First-principles data

At the DFT-r2SCAN level, sodium trisilicate (Na2Si3O7) in Cmc21 shows a magnetic moment of 0.00 μB/atom. At the DFT-PBEsol level, SrNiCu in P-3m1 shows a magnetic moment of 0.00 μB/atom. At the DFT-r2SCAN level, Ni5Cr2O8 in P-3 shows a magnetic moment of 0.00 μB/atom. According to r²SCAN+rVV10, Zr3Pb2C2 in R-3m has a magnetic moment of 0.00 μB/atom.